First-principles data

r2SCAN run on Hg1 In3 K1 (No. 107) finished: first-neighbor distance r(Hg–In) = 2.81 Å, first-neighbor distance r(K–Hg) = 3.63 Å
r2SCAN run on Al3 C3 Nb2 Ti4 (No. 15) finished: first-neighbor distance r(Ti–C) = 2.11 Å, first-neighbor distance r(Nb–C) = 2.15 Å, first-neighbor distance r(Ti–Al) = 2.86 Å
r2SCAN run on La3 Ru2 Sn2 (No. 71) finished: nearest-neighbour spacing d(Ru–Ru) = 2.31 Å, first-neighbor distance r(Ru–Sn) = 2.73 Å, first-neighbor distance r(La–Ru) = 3.01 Å, first-neighbor distance r(La–Sn) = 3.32 Å
r2SCAN run on As1 Mg1 Pt5 (No. 123) finished: first-neighbor distance r(Pt–As) = 2.52 Å, first-neighbor distance r(Mg–Pt) = 2.79 Å
r2SCAN run on Al3 La12 Y1 (No. 123) finished: nearest-neighbour spacing d(La–La) = 3.52 Å, first-neighbor distance r(La–Al) = 3.53 Å, first-neighbor distance r(La–Y) = 3.55 Å
r²SCAN+U run on copper metagermanate (No. 2) finished: first-neighbor distance r(Ge–O) = 1.71 Å, first-neighbor distance r(Cu–O) = 1.90 Å
r2SCAN run on Ag1 Zn5 Zr4 (No. 123) finished: first-neighbor distance r(Ag–Zn) = 2.74 Å, first-neighbor distance r(Zr–Zn) = 2.86 Å
r²SCAN+rVV10 run on Tl2MnPa2S6 (C2/m) finished: first-neighbor distance r(Mn–S) = 2.61 Å, first-neighbor distance r(Pa–S) = 2.73 Å, first-neighbor distance r(Tl–S) = 3.20 Å
r²SCAN+rVV10 run on C8H20Cl4O6Tc (No. 43) finished: first-neighbor distance r(H–O) = 1.00 Å, first-neighbor distance r(H–C) = 1.09 Å, first-neighbor distance r(C–O) = 1.44 Å, first-neighbor distance r(Tc–O) = 2.07 Å, first-neighbor distance r(Tc–Cl) = 2.31 Å
r²SCAN+U+rVV10 run on Cs3RbMn2Br8 (P-3m1) finished: first-neighbor distance r(Mn–Br) = 2.44 Å, first-neighbor distance r(Rb–Br) = 3.18 Å, first-neighbor distance r(Cs–Br) = 3.42 Å
r2SCAN run on Cu1 Rh4 Sn2 Y1 (No. 166) finished: first-neighbor distance r(Rh–Cu) = 2.58 Å, first-neighbor distance r(Rh–Sn) = 2.66 Å, first-neighbor distance r(Y–Rh) = 2.85 Å
r²SCAN+rVV10 run on Cl8 Fr1 Rb1 Tl2 (No. 82) finished: first-neighbor distance r(Tl–Cl) = 2.45 Å, first-neighbor distance r(Rb–Cl) = 3.35 Å, first-neighbor distance r(Fr–Cl) = 3.48 Å
r2SCAN run on Hf6IrSn2 (P-62m) finished: first-neighbor distance r(Hf–Ir) = 2.65 Å, first-neighbor distance r(Hf–Sn) = 3.00 Å
r²SCAN+rVV10 run on As1 Ca1 Sb1 (No. 63) finished: nearest-neighbour spacing d(As–As) = 2.55 Å, nearest-neighbour spacing d(Sb–Sb) = 3.01 Å, first-neighbor distance r(Ca–As) = 3.14 Å
r²SCAN+rVV10 run on C36H30As2N2O4Pd (P-1) finished: first-neighbor distance r(H–C) = 1.08 Å, first-neighbor distance r(N–O) = 1.23 Å, nearest-neighbour spacing d(C–C) = 1.39 Å, first-neighbor distance r(C–As) = 1.93 Å, first-neighbor distance r(N–Pd) = 2.02 Å
r2SCAN run on La1 Sc2 Si4 (No. 71) finished: nearest-neighbour spacing d(Si–Si) = 2.40 Å, first-neighbor distance r(Sc–Si) = 2.73 Å, first-neighbor distance r(La–Si) = 3.10 Å
r2SCAN run on KIr2As2 (I4/mmm) finished: first-neighbor distance r(Ir–As) = 2.44 Å, first-neighbor distance r(K–As) = 3.45 Å
r²SCAN+rVV10 run on Br2 Cl4 K2 Ti1 (No. 139) finished: first-neighbor distance r(Ti–Cl) = 2.33 Å, first-neighbor distance r(Ti–Br) = 2.53 Å, first-neighbor distance r(K–Br) = 3.46 Å
r2SCAN run on Ge1 In1 O6 Ta1 (No. 163) finished: first-neighbor distance r(Ge–O) = 1.90 Å, first-neighbor distance r(Ta–O) = 1.98 Å, first-neighbor distance r(In–O) = 2.20 Å
r²SCAN+rVV10 run on RbErZnS3 (Cmcm) finished: first-neighbor distance r(Zn–S) = 2.29 Å, first-neighbor distance r(Er–S) = 2.71 Å, first-neighbor distance r(Rb–S) = 3.33 Å
r2SCAN run on beta′-Mg9Si5 finished: nearest-neighbour spacing d(Si–Si) = 2.48 Å, first-neighbor distance r(Mg–Si) = 2.65 Å
r2SCAN run on Ca2AgCuF8 (P-1) finished: first-neighbor distance r(Cu–F) = 1.89 Å, first-neighbor distance r(Ag–F) = 2.08 Å, first-neighbor distance r(Ca–F) = 2.30 Å
r²SCAN+rVV10 run on PrAsTe (Pnma) finished: nearest-neighbour spacing d(As–As) = 2.63 Å, first-neighbor distance r(Pr–As) = 3.10 Å, first-neighbor distance r(Pr–Te) = 3.21 Å
r2SCAN run on Li3Pr2(BO3)3 (P21/c) finished: first-neighbor distance r(B–O) = 1.37 Å, first-neighbor distance r(Li–O) = 1.92 Å, first-neighbor distance r(Pr–O) = 2.44 Å
r2SCAN run on Eu1 F3 Fr1 (No. 221) finished: first-neighbor distance r(Eu–F) = 2.40 Å, first-neighbor distance r(Fr–F) = 3.40 Å
r2SCAN run on Pt7 Sn3 (No. 12) finished: first-neighbor distance r(Pt–Sn) = 2.70 Å, nearest-neighbour spacing d(Pt–Pt) = 2.77 Å
r²SCAN+rVV10 run on C15H12O4 (No. 4) finished: first-neighbor distance r(H–O) = 0.98 Å, first-neighbor distance r(C–H) = 1.08 Å, first-neighbor distance r(C–O) = 1.22 Å, nearest-neighbour spacing d(C–C) = 1.33 Å
r2SCAN run on Sc4Nb2Ge3C3 (C2/c) finished: first-neighbor distance r(Nb–C) = 2.14 Å, first-neighbor distance r(Sc–C) = 2.30 Å, nearest-neighbour spacing d(Ge–Ge) = 2.77 Å
r2SCAN run on In2 Ir1 Rh1 (No. 225) finished: first-neighbor distance r(Ir–In) = 2.78 Å, first-neighbor distance r(Rh–In) = 2.78 Å
r2SCAN run on Ag1 Ca2 Cu3 Ge4 (No. 115) finished: first-neighbor distance r(Cu–Ge) = 2.37 Å, first-neighbor distance r(Ag–Ge) = 2.56 Å, first-neighbor distance r(Ca–Ge) = 3.16 Å
r2SCAN run on Ca1 Cu3 Ga2 O12 Ru2 (No. 201) finished: first-neighbor distance r(Cu–O) = 1.93 Å, first-neighbor distance r(Ru–O) = 1.95 Å, first-neighbor distance r(Ga–O) = 1.97 Å, first-neighbor distance r(Ca–O) = 2.60 Å
r²SCAN+rVV10 run on C12H18AgN5O3S (Pmn21) finished: first-neighbor distance r(N–H) = 1.01 Å, first-neighbor distance r(C–H) = 1.08 Å, first-neighbor distance r(C–N) = 1.35 Å, nearest-neighbour spacing d(C–C) = 1.38 Å, first-neighbor distance r(O–S) = 1.47 Å, first-neighbor distance r(Ag–N) = 2.34 Å